First-principles data

Calculations on tetragonal Zr₄Pd₂BiSb₅ (space group I-42m) with PBEsol (remark: doubtful) yield an E_mix (ref. Zr₂PdSb₃ and Zr₂PdBi₃, both P-4m2) of 18.43 meV/atom.